rhombohedral NbGaF₆ [R3̄, No. 148] by an optimally tuned hybrid (PBE-based, with a spin-orbit correction) → theoretical Eg^dir − Eg (optimally tuned hybrid) 0.00 eV
alpha-cesium fluorosulfite by an optimally tuned hybrid (PBE-based, with a spin-orbit correction) → theoretical Eg^dir − Eg (optimally tuned hybrid) 0.02 eV
trigonal ZnMg₂As₂ [P3m1, No. 156] by an optimally tuned hybrid (PBE-based, with a spin-orbit correction) → theoretical Eg^dir − Eg (optimally tuned hybrid) 0.29 eV